First-principles data

At the HSE06 ΔSCF on r2SCAN+rVV10 geometries level, a C atom (in C4H9AlO; bonded to 2 H and Al) of the adsorbed product of the step O-AlMe(OiPr)* + H → O-Al(OiPr)(CH2)* + H2 (earlier: AlMe2(OiPr) monomer binds at O-H and loses Me as CH4) on low-cristobalite SiO2 (101) facet terminated by single silanols at 4.9/nm² (θ = 0.61 nm⁻²) (remark: its lab check passed, but had no case like this; the product may have lower forms; about the mean of a spin-split line) shows a C 1s binding energy (referenced to the vacuum level of the adsorbate-free surface, calibrated to one measured line) of 290.06 eV.